Task: estimate the rev-vdW-DF2 result for Al(CH3)2Cl on the mixed aluminum/cobalt-terminated CoAl (110) surface (remark: some starts fell apart, so it may be short-lived).
Answer: d(Al_ads–Co_surf), shortest 2.53 angstrom, shortest bond from adsorbate Al to surface Al 3.02 angstrom, d(Cl_ads–Co_surf), shortest 2.30 angstrom, d(Al–C) in the adsorbate 1.99 angstrom and d(Al–Cl) in the adsorbate 2.41 angstrom